## Ca₃FeRhO₆ [R3̄c]
r2SCAN+U results
m*_DOS (electrons): 12 m₀
conduction-band effective DOS at 300 K: 1e+21 per cm³
CB1–CB2 separation within the CBM spin channel: 0.00 eV
hole effective mass m_p*: 3.7 m₀
hole DOS mass m_dh: 4.1 m₀
effective density of states in the valence band at 300 K: 2.1e+20 per cm³

## Cs₃VCl₆·4H₂O [Immm]
r2SCAN+U results
m*_DOS (electrons): 8.5 m₀
conduction-band effective DOS at 300 K: 6.2e+20 per cm³
CB1–CB2 separation within the CBM spin channel: 1.66 eV
energy offset to the CBM of the other spin channel: 1.26 eV
hole effective mass m_p*: 18 m₀
hole DOS mass m_dh: 12 m₀

## FrNaHgF6 [P312]
r2SCAN results
m*_DOS (electrons): 16 m₀
conduction-band effective DOS at 300 K: 1.6e+21 per cm³
CB1–CB2 separation within the CBM spin channel: 0.00 eV
hole effective mass m_p*: 45 m₀
hole DOS mass m_dh: 20 m₀
effective density of states in the valence band at 300 K: 2.2e+21 per cm³

## AgCrHfS₄ [Cm]
r2SCAN results
m*_DOS (electrons): 2.0 m₀
conduction-band effective DOS at 300 K: 7.2e+19 per cm³
CB1–CB2 separation within the CBM spin channel: 0.03 eV
hole effective mass m_p*: 0.75 m₀
hole DOS mass m_dh: 0.93 m₀
effective density of states in the valence band at 300 K: 2.2e+19 per cm³

## CdF₂·2H₂O [C2/m]
r2SCAN+rVV10 results
m*_DOS (electrons): 0.49 m₀
conduction-band effective DOS at 300 K: 8.6e+18 per cm³
energy difference between the first and second conduction bands: 4.52 eV
hole effective mass m_p*: 4.0 m₀
hole DOS mass m_dh: 4.1 m₀
effective density of states in the valence band at 300 K: 2.1e+20 per cm³

## Ga10Si2O19 [Cmc21]
r2SCAN results
m*_DOS (electrons): 0.34 m₀
conduction-band effective DOS at 300 K: 5e+18 per cm³
energy difference between the first and second conduction bands: 0.82 eV
hole effective mass m_p*: 22 m₀
hole DOS mass m_dh: 12 m₀
effective density of states in the valence band at 300 K: 1e+21 per cm³

## KPuO2(CO3) [P63/mmc]
r2SCAN results
m*_DOS (electrons): 14 m₀
conduction-band effective DOS at 300 K: 1.3e+21 per cm³
CB1–CB2 separation within the CBM spin channel: 0.00 eV
hole effective mass m_p*: 43 m₀
hole DOS mass m_dh: 30 m₀
effective density of states in the valence band at 300 K: 4.1e+21 per cm³

## AgPd3Cl8 [C2/m]
r2SCAN+rVV10 results
m*_DOS (electrons): 9.5 m₀
conduction-band effective DOS at 300 K: 7.3e+20 per cm³
CB1–CB2 separation within the CBM spin channel: 0.75 eV
hole effective mass m_p*: 2.0 m₀
hole DOS mass m_dh: 2.0 m₀
effective density of states in the valence band at 300 K: 7.1e+19 per cm³

## Cs₂AsH [Cmcm]
r2SCAN+rVV10 results
m*_DOS (electrons): 0.34 m₀
conduction-band effective DOS at 300 K: 4.9e+18 per cm³
energy difference between the first and second conduction bands: 0.47 eV
hole effective mass m_p*: 2.3 m₀
hole DOS mass m_dh: 4.7 m₀
effective density of states in the valence band at 300 K: 2.6e+20 per cm³

## K3Na2InBr6 [C2/m]
r2SCAN+rVV10 results
m*_DOS (electrons): 1.1 m₀
conduction-band effective DOS at 300 K: 2.7e+19 per cm³
energy difference between the first and second conduction bands: 0.56 eV
hole effective mass m_p*: 4.4 m₀
hole DOS mass m_dh: 6.8 m₀
effective density of states in the valence band at 300 K: 4.5e+20 per cm³

## CaIn₂SnO₆ [R3]
r2SCAN results
m*_DOS (electrons): 0.27 m₀
conduction-band effective DOS at 300 K: 3.5e+18 per cm³
energy difference between the first and second conduction bands: 4.28 eV
hole effective mass m_p*: 6.1 m₀
hole DOS mass m_dh: 16 m₀
effective density of states in the valence band at 300 K: 1.6e+21 per cm³

## Rb₃Na₃MnBr₈ [R3̄m]
r2SCAN+U+rVV10 results
m*_DOS (electrons): 0.25 m₀
conduction-band effective DOS at 300 K: 3.1e+18 per cm³
CB1–CB2 separation within the CBM spin channel: 1.25 eV
energy offset to the CBM of the other spin channel: 0.30 eV
hole effective mass m_p*: 6.2 m₀
hole DOS mass m_dh: 7.7 m₀